Simulation summary

Calculations on Ge incorporated on the Si sublattice (Ge$_{Si}$) in hexagonal TaSi$_2$ (tantalum disilicide) in P6$_2$22, No. 180 with DFT-r2SCAN (remark: not checked against measurements) yield a ΔE$_f$ relative to the most stable Ge site (Ta-rich limit set by E$_f$ = 0 for a native defect) of 0.00 eV, a ΔE$_f$ relative to the most stable Ge site (Si-rich limit set by E$_f$ = 0 for a native defect) of 0.00 eV and a defect formation energy relative to the lowest-energy Ge site, with chemical potentials halfway between their extremes of 0.00 eV.
Calculations on Ge incorporated on the Si sublattice (Ge$_{Si}$) in orthorhombic Ni$_2$Si (dinickel silicide) in Pnma, No. 62 with DFT-r2SCAN (remark: not checked against measurements) yield a ΔE$_f$ relative to the most stable Ge site (Ni-rich limit set by E$_f$ = 0 for a native defect) of 0.00 eV, a ΔE$_f$ relative to the most stable Ge site (Si-rich limit set by E$_f$ = 0 for a native defect) of 0.00 eV and a defect formation energy relative to the lowest-energy Ge site, with chemical potentials halfway between their extremes of 0.00 eV.
Calculations on Ge incorporated on the Si sublattice (Ge$_{Si}$) in orthorhombic PtSi (platinum silicide) in Pnma, No. 62 with DFT-r2SCAN (remark: not checked against measurements; the crystal distorts easily, so it may depend on the cell) yield a ΔE$_f$ relative to the most stable Ge site (Pt-rich limit set by E$_f$ = 0 for a native defect) of 0.00 eV, a ΔE$_f$ relative to the most stable Ge site (Si-rich limit set by E$_f$ = 0 for a native defect) of 0.00 eV and a defect formation energy relative to the lowest-energy Ge site, with chemical potentials halfway between their extremes of 0.00 eV.